{"compound": "AgMn4O8", "space_group": "I4/m", "method": "r2SCAN+U", "resistivity–mean free path product along the worst axis [×10⁻¹⁶ Ω m²]": 37.9, "transport spin polarisation [%]": 100}
{"compound": "yttrium vanadium oxide (Y3VO6)", "space_group": "#36", "method": "r2SCAN+U", "total magnetic moment per atom [Bohr magnetons per atom]": 0.0}